Computed values

compound, space group, functional, resistivity from phonons at 300 K (in the basal plane) [μΩ cm], resistivity from phonons at 300 K (along c) [μΩ cm], electron-phonon coupling constant λ, electrons' mean free path at 300 K [nm]
rhombohedral intermetallic BaMg2Au, R3m, DFT-r2SCAN, 24.99, 59.67, 0.484, 5.915
tetragonal strontium copper germanide (SrCuGe3), I4mm, DFT-r2SCAN, 11.52, 84.29, 0.356, 12.26
SrCu2GeSi, I4mm, DFT-r2SCAN, 12.77, 7.794, 0.306, 12.40
TaWInC, P-6m2, DFT-r2SCAN, 26.83, 151.3, 0.690, 3.825